DFT results

When Sr₂BN₂Br (R-3m) is calculated with revPBE+D3(BJ), the electron effective mass is 0.39 electron masses.